Relaxed structures from a DFT study of an extra He atom in amorphous Ta36Si14N50

They can include metastable forms, forms that only their symmetry keeps from distorting, and reference structures, such as a clean host or a free molecule. Many lattices were held, and may come from another functional. Learned potentials proposed many of the starting structures, and made any amorphous part.

A cell of the glass after its guest was taken out (56 N, 16 Si and 40 Ta atoms), relaxed in r2SCAN:
112
Lattice="10.9999 0.1486 -0.1137 0.1466 11.0751 -0.1838 -0.1111 -0.1854 11.3589" pbc="T T T"
N 8.357 6.048 -0.054
Si 10.167 2.54 0.069
N 5.03 2.159 0.181
N 9.535 9.705 0.183
N 7.599 0.71 0.308
Si 2.099 3.826 0.324
N 4.552 5.178 0.322
N 0.865 2.603 0.358
N 1.45 5.408 0.359
Ta 0.488 8.819 0.539
Ta 5.774 9.174 0.603
Ta 8.642 7.904 0.754
N 2.801 0.534 0.988
Si 6.256 1.33 1.102
Ta 8.211 4.261 1.128
Ta 3.469 6.915 1.058
Ta 9.494 0.344 1.515
N 4.044 8.758 1.49
N 9.387 2.497 1.598
Ta 5.011 3.946 1.728
N 1.67 7.747 1.793
N 2.928 3.466 1.879
N 6.631 5.338 1.9
N 5.63 11.094 1.853
N 7.283 8.887 2.043
N 6.733 2.714 2.094
N 9.707 4.966 2.059
Ta 0.275 6.089 2.067
N 9.9 7.725 2.313
Ta 1.601 1.998 2.418
Ta 3.694 10.458 2.421
Si 0.55 10.489 2.845
N 8.073 0.446 2.964
Ta 6.905 7.04 3.003
Ta 10.314 3.418 3.244
Si 4.461 5.96 3.372
N 1.881 0.262 3.455
Ta 6.652 10.292 3.544
Si 7.347 1.986 3.598
Ta 2.204 7.201 3.815
Ta 2.585 4.226 3.939
N 2.966 9.078 3.986
N 5.975 8.421 4.233
N 4.638 10.894 4.221
N 1.079 2.703 4.343
Ta 10.001 8.008 4.356
N 0.134 9.725 4.387
Ta 9.336 0.102 4.518
N 8.875 2.412 4.458
N 3.839 2.513 4.597
Si 0.268 5.569 4.6
N 8.172 6.748 4.587
N 8.433 9.599 4.755
Ta 2.807 0.767 5.304
Ta 5.59 1.409 5.313
Ta 4.408 9.034 5.423
Si 6.088 4.216 5.463
Ta 4.174 6.075 5.822
Ta 1.483 9.136 5.779
Ta 7.364 8.175 5.875
N 2.754 7.574 5.983
N 6.067 10.449 6.145
Ta 9.205 5.705 6.242
Si 8.791 2.419 6.264
Ta 0.863 3.59 6.272
N 2.651 4.805 6.344
N 9.764 0.891 6.456
Ta 3.938 3.249 6.548
N 7.396 4.51 6.58
N 3.124 10.397 6.619
N 9.863 3.747 6.676
N 2.174 2.047 6.751
N 5.415 7.647 6.846
Ta 1.33 6.378 7.039
Ta 7.856 11.051 6.953
Ta 9.813 8.456 7.346
N 8.015 7.036 7.478
N 0.562 9.59 7.508
N 10.467 6.591 7.704
Si 10.568 0.159 7.848
Ta 6.595 2.713 7.768
Ta 6.286 5.826 7.831
Ta 4.817 0.309 7.87
Si 5.15 8.787 8.345
N 9.325 10.396 8.259
N 4.478 2.416 8.358
N 0.845 3.615 8.477
N 6.72 0.593 8.7
Ta 2.271 9.846 8.745
Ta 2.204 2.174 8.805
Ta 9.986 3.937 8.775
N 0.698 0.796 8.94
N 3.583 8.314 8.902
N 1.802 6.281 9.044
N 4.741 5.726 9.248
Ta 8.98 6.437 9.325
N 3.069 0.47 9.641
Si 7.493 4.021 9.687
Si 3.365 6.8 9.719
Si 7 8.234 9.78
Ta 4.852 3.747 9.957
Ta 8.401 10.573 10.115
Si 0.588 5.82 10.23
N 2.884 3.328 10.275
N 1.344 9.293 10.354
N 9.074 3.461 10.568
N 5.121 10.283 10.691
N 10.507 7.193 10.79
N 10 0.727 10.878
Ta 1.058 0.266 11.059
Si 3.963 0.536 11.13
Ta 6.197 6.036 11.104
